Computed values

r2SCAN+SOC gives a germanium-on-silicon substitution (GeSi) in RhLaMgSi2 (space group No. 119) (substituted fraction x = 1/10) a DOS within ~0.4 eV of EF of 0.462 states/eV per atom.

r2SCAN gives F substituting for O in CuO (space group P42/mmc) (12.5% F) a DOS within ~0.4 eV of EF of 0.607 states/eV per atom.

r2SCAN+D3(BJ) predicts that VCu2S4 (space group No. 111) has a DOS within ~0.4 eV of EF of 0.622 states/eV per atom.

LDA gives ZnCo2Si (space group No. 65) a DOS within ~0.4 eV of EF of 0.496 states/eV per atom.